beta-Si3N4 | r2SCAN | self-trapped hole (STH) level above Ev: 0.86 eV | stabilisation energy of the self-trapped hole relative to the delocalised hole: 0.16 eV